Simulation summary

[Ca(C3H2O4)(H2O)7] in aqueous solution, square antiprismatic, singlet, ligand bound by 1 carboxyl O; ligand, in any protonation state: malonate
functional: ωB97M-V/SMD//B3LYP-D4 with no outer waters
Wiberg bond order from Ca to the ligand's carboxyl O: 0.07
lowest Wiberg bond order from Ca to water: 0.05
highest Wiberg bond order from Ca to water: 0.06